First-principles data

Q: What does r2SCAN give for BaAc2BeS5 (space group I4/mcm, no. 140)?
A: The ∂E_g/∂p is -29.5 meV/GPa, the calculated band gap volume deformation potential is 1.88 eV, the calculated hydrostatic deformation potential of the lowest direct gap (dE/d ln V) is 1.54 eV and the hydrostatic bulk modulus is 63.8 GPa.